Simulation summary

At the r2SCAN level, LaY5As6 in C2/m (-1% biaxial strain in the (010) plane) shows a calculated band gap of 0.0 eV.
According to PBEsol+DMFT, BaMn3O4 in Cmmm, no. 65 has a calculated band gap of 1.2 eV.
At the r2SCAN level, NiAgRh3 in Cm, no. 8 shows a calculated band gap of 0.0 eV.
At the rev-vdW-DF2 level, Ag3Pd3InSb in Imm2, no. 44 ((010)-plane biaxial strain: +1.2%) shows a calculated band gap of 0.0 eV.
According to r2SCANh, NaLi2Ba3SbBi2 in Cm has a calculated band gap of 1.4 eV.
At the HSE06 level, NaIn4I5 in R-3m, no. 166 ((0001)-plane biaxial strain: +2.4%) shows a calculated band gap of 2.1 eV.
At the HSE06 level, ZrTi4Co in P4/mmm, no. 123 shows a calculated band gap of 0.0 eV.
At the rev-vdW-DF2 level, TiTe3 in P21/m (-1.5% uniaxial strain along [100]) shows a calculated band gap of 0.0 eV.
According to HSE06, Pb2Mg2SSe3 in P4mm, no. 99 has a calculated band gap of 1.4 eV.
At the HSE06 level, Ti6InGaN2 in P4/mmm shows a calculated band gap of 0.0 eV.
According to r2SCAN, Pt4GeTe5 in R-3m, no. 166 ((11-20)-plane biaxial strain: +1.2%) has a calculated band gap of 0.0 eV.
According to SCAN, VTi2SiC4 in P3m1, no. 156 has a calculated band gap of 0.0 eV.